{"formula": "TaV2O6", "sg": "P1, no. 1", "xc": "r2SCAN+U, with HSE06's ε∞", "maximum zone-center phonon frequency with LO-TO splitting [1/cm]": 918, "maximum refractive index n over all polarization directions": 2.33}
{"formula": "MgHf3B8", "sg": "P6/mmm, no. 191", "case": "spin-orbit: if heavy", "xc": "Ziman's formula (on r2SCAN's electron-phonon coupling, with PBEsol's spin-orbit correction)", "temperature coefficient of the phonon-limited resistivity at room temperature [% per K]": 0.534}
{"formula": "Cu2SiO3", "sg": "Pmmn, no. 59", "xc": "r2SCAN+U+rVV10", "theoretical density [g/cm^3]": 5.40, "ΔE vs. competing phases [meV per atom]": 200}
{"formula": "ZnNi4O5", "sg": "R-3m, no. 166", "xc": "r2SCAN+U", "volume per atom [Å3/atom]": 9.3}
{"formula": "La2Bi3Te", "sg": "P4mm, no. 99", "xc": "r2SCAN+rVV10", "remark": "the magnetic order is undecided", "largest site-resolved magnetic moment [Bohr magnetons]": 0.17, "saturation magnetization [T]": 0.00, "absolute spin polarisation at the Fermi level [%]": 0.00, "energy change from FM to the most stable non-FM ordering [meV per magnetic atom]": -19}
{"formula": "MgRhTe", "sg": "F-43m", "xc": "r2SCAN+rVV10", "G-modulus [GPa]": 38, "Young modulus [GPa]": 102}
{"formula": "Li2AcAlS4", "sg": "Ama2, no. 40", "xc": "time-dependent r2SCAN", "energy of the dominant peak in the electron energy-loss spectrum from time-dependent DFT [eV]": 19.5}
{"formula": "Be2Sn2As3P", "sg": "C2, no. 5", "xc": "r2SCAN", "r2SCAN-BTE κl ∥ a at room temperature [W/m·K]": 23.48, "phonon thermal conductivity along b at room temperature from r²SCAN Boltzmann transport calculations [W/m·K]": 24.75, "r2SCAN BTE lattice thermal conductivity along c at room temperature [W/m·K]": 24.61, "thermal-conductivity-weighted median phonon mean free path at room temperature from r2SCAN BTE calculations [nm]": 358.7, "r2SCAN-BTE orientationally averaged lattice thermal conductivity at room temperature in the isotopically pure limit [W/m·K]": 25.82, "four-phonon (4ph) share of scattering among the phonons responsible for heat transport at room temperature from the Peierls–Boltzmann equation in r2SCAN [%]": 5.9}
{"formula": "BaSc4O6", "sg": "Cmcm, no. 63", "xc": "r2SCAN", "magnetic moment per atom [μ_B/atom]": 0.00}
{"formula": "Ag2HgSnTe2Se2(100) surface", "sg": "C2, no. 5", "xc": "r2SCAN+rVV10", "surface formation energy [J/m²]": 0.30}
{"formula": "Si4B30As4P", "sg": "P-1", "case": "(001) surface", "xc": "r2SCAN+rVV10", "surface formation energy [J/m²]": 1.73}
{"formula": "Rb2Sn2O3", "sg": "P42/nnm", "case": "(111) surface", "xc": "r2SCAN", "remark": "perhaps lowered by a distortion", "surface formation energy [J/m²]": 0.47}